Within DFT (PBEsol), a substitutional Li impurity at the Ni site in GeNi2O4 (No. 227) (site fraction 1/8) is found to have a ΔE_sub of -2.67 eV.
Pd substituting for Hg in cinnabar (HgS) (P3221) (1 in 12) was studied in rVV10, where its ΔE_sub equals 0.58 eV.
Within DFT (PBEsol), a substitutional Co impurity at the Zn site (5-fold site) in Ba2Ga4MgZn3 (No. 21) (site fraction 1/9) is found to have a ΔE_sub of 0.71 eV.
A substitutional As impurity at the Te site in HgSTeZn (No. 186) (site fraction 1/8) was studied in DFT-LDA (remark: doubtful: it includes the strain energy of another functional's geometry), where its ΔE_sub equals 1.00 eV.